Computed values

CCSD(T) with measured sublimation enthalpies run on reaction Ni(tmeda)Cl2(g) + 1/2 N2H4(g) → Ni(s) + tmeda(g) + 1/2 N2(g) + 2 HCl(g), tmeda: tetramethylethylenediamine finished: enthalpy change of the reaction at 298 K = 0.99 eV
r2SCAN run on a-InGaZnO (In:Ga:Zn = 2:3:1), O atom (bonded to 1 In, 1 Ga and 1 Zn; 2.72 Å from the defect) at interstitial H (charge -1; as a hydroxyl; nearest metals Ga at 2.5 Å, In at 2.7 Å, Ga at 2.9 Å, In at 2.9 Å and Ga at 3.1 Å) (remark: not checked against measurements; a learned potential made the glass; metals trap two of the electrons, and in HSE06 such forms are almost never as stable as charge +1; without the cell's charged background, about 0.2 eV higher per unit of positive charge; with the core hole its sign may differ) finished: initial-state contribution to the O 1s binding energy shift from the average over O atoms in the defect-free film = -0.18 eV, O 1s binding energy shift in the initial-state approximation, relative to the same atom without the defect = 0.01 eV
LAK on r2SCAN geometries run on a-InGaZnO (In:Ga:Zn = 3:2:1), In atom (bonded to 6 O; to 5 O without the defect; 2.92 Å from the defect) at an O vacancy holding two H (charge +2; as one H on metal and a hydroxyl; the missing O was bonded to 2 In, 1 Ga and 1 Zn; nearest metals Zn at 1.8 Å, Ga at 1.9 Å, In at 2.8 Å, In at 2.8 Å and In at 3.2 Å) (remark: such values missed their lab check, which had only other elements; a learned potential made the glass) finished: ¹¹⁵In quadrupolar coupling constant C_Q = 179 MHz
r2SCAN-D4/SMD//B3LYP-D4 run on the aqueous cleavage of the Si-Ge bond of Si(GeH3)(OH)2-GeH3 (a cluster model of SiGe) by H3PO4, 3 further explicit waters, etchant at 1 mol/L, associative path (remark: this method missed its lab check) finished: free-energy difference at 25 °C (first intermediate, an adduct, minus separated reactants) = 46.2 kJ/mol